Computed values

With r²SCAN, we obtain for fcc ruthenium a bulk modulus K of 334 GPa. Experiment gives Ru (P63/mmc) a bulk modulus of 320.8 GPa (298 K, isothermal). Calculations on Mn₂OSe (P3m1, #156) (under 1 GPa pressure) with r²SCAN yield a volume of 19 A^3/atom. Calculations on In₂Ge₂Ga₂Te₅Se (Amm2, #38) with PET-MAD-S 1.6 (machine-learned potential) yield a highest Γ-point phonon frequency of the simulation cell of 184.0 1/cm. Calculations on Al₃Si₂N₃O₄ (I4̄m2, #119) with HSE06 yield a formation energy of -1.3 eV atom⁻¹. Calculations on Ag₄Cd₂Si₂SeS₇ (Pm, #6) with PET-OMat-S (machine-learned potential) yield a formation energy of -0.5 eV atom⁻¹. Calculations on ordered Ta₀.₅Nb₀.₅Mo₅ (C2/m, #12) with MS-B86bl (remark: doubtful: it includes the strain energy of another functional's geometry) yield a formation energy of -0.1 eV atom⁻¹. Calculations on Cs₂Ac₂Se₃S (Pm, #6) with PBEsol yield a static dielectric constant κ of 12. With PBEsol, we obtain for molybdenum diboride (I4₁/amd, #141) a N(E) within ~0.2 eV of E_F of 0.424 states/eV per atom, a G_VRH of 175.9 GPa, a Young's modulus E in the Hill approximation of 448.1 GPa, a C11 of 543.3 GPa, a C12 of 199.9 GPa and a C13 of 236.1 GPa. In the lab, MoB2 (phase not stated) shows a Young's modulus of 569 GPa.